Crystal & Space group & Case & Theory & Remark & Result \\
\hline
orthorhombic C1 N2 V3 & Amm2, orthorhombic & lattice parameters set to Ta3CN2 values & r2SCAN & - & density of states within about 0.2 eV of the Fermi energy 0.317 states/eV per atom; isotropically averaged Drude plasma energy 2.661 eV; mean ρ_0 × λ over crystal directions 22.62 10⁻¹⁶ Ω m² \\
CoPd5 & Cmmm & - & LDA & - & density of states within about 0.2 eV of the Fermi energy 1.562 states/eV per atom; spin polarization near the Fermi level -52.40 %; highest spin magnetic moment among all atomic sites 2.060 μ_B \\
LaHg3Al & I4mm & +1% biaxial strain in the (001) plane & v2-sregTM & - & density of states within about 0.2 eV of the Fermi energy 0.426 states/eV per atom \\
orthorhombic C1 Ge3 Si2 Sn2 & Amm2, orthorhombic & -3% axial strain in the [001] direction & LDA & doubtful: the k-mesh, or the interpolation on it, may be too coarse & density of states within about 0.2 eV of the Fermi energy 0.151 states/eV per atom \\
tetragonal Au1 Ga1 Zr2 & P4/mmm, tetragonal & - & r2SCAN & - & density of states within about 0.2 eV of the Fermi energy 0.765 states/eV per atom; Fermi velocity averaged over the Fermi surface 4.152 10⁵ m/s; isotropically averaged Drude plasma energy 4.920 eV; in-plane Drude plasma frequency 5.520 eV; free-carrier plasma energy in the c direction 3.416 eV; mean ρ_0 × λ over crystal directions 10.16 10⁻¹⁶ Ω m² \\
trigonal Ca1 Cu2 Ga2 Sr1 & P-3m1, trigonal & - & WC & - & density of states within about 0.2 eV of the Fermi energy 0.715 states/eV per atom \\
orthorhombic Si2 Sn1 & Imma, orthorhombic & under 2 GPa & PBEsol & - & density of states within about 0.2 eV of the Fermi energy 0.156 states/eV per atom \\
tetragonal Al1 Sc3 & I4/mmm, tetragonal & lattice parameters set to Sc3Ga values & r2SCAN & - & density of states within about 0.2 eV of the Fermi energy 0.834 states/eV per atom; Fermi velocity averaged over the Fermi surface 1.863 10⁵ m/s; isotropically averaged Drude plasma energy 2.171 eV; in-plane Drude plasma frequency 2.252 eV; free-carrier plasma energy in the c direction 1.999 eV; mean ρ_0 × λ over crystal directions 30.58 10⁻¹⁶ Ω m² \\
tetragonal Mo6 Ti1 V1 & P4/mmm, tetragonal & - & AM05 & - & density of states within about 0.2 eV of the Fermi energy 0.595 states/eV per atom \\
orthorhombic Ag1 Ru2 W1 & Cmcm, orthorhombic & - & optB88-vdW & - & density of states within about 0.2 eV of the Fermi energy 1.037 states/eV per atom \\
monoclinic Hf1 Rh4 Ta3 & Cm, monoclinic & -0.8% biaxial strain parallel to (001) & PBEsol & - & density of states within about 0.2 eV of the Fermi energy 0.760 states/eV per atom; E_strain 2.600 meV per atom; half-trace of the in-plane stress tensor (compression negative) -3.327 GPa \\
Mg2PtAg & Fm-3m & - & HSE06 & - & density of states within about 0.2 eV of the Fermi energy 0.283 states/eV per atom; Fermi velocity averaged over the Fermi surface 11.92 10⁵ m/s \\